Calculated properties

| Crystal | Case | Theory | Remark | Screening function Φ(R = 1.2 Å) | Screening function Φ(R = 1.3 Å) | Screening function Φ(R = 1.4 Å) | Screening function Φ(R = 1.5 Å) | Screening function Φ(R = 1.6 Å) | Screening function Φ(R = 1.8 Å) |
|---|---|---|---|---|---|---|---|---|---|
| an isolated pair of neutral I and Re atoms | lowest electronic state found, the interaction energy over the bare nuclei's repulsion | scalar-relativistic r2SCAN | not checked against measurements; lacks spin-orbit coupling, which matters here | 0.00283 | 0.00204 | 0.00144 | 0.00101 | 0.000692 | 0.000276 |